DFT results

DFT (LDA) run on Ta4NbC5 (No. 166), +2% (0001) biaxial strain finished: V/N = 11.1 Å3/atom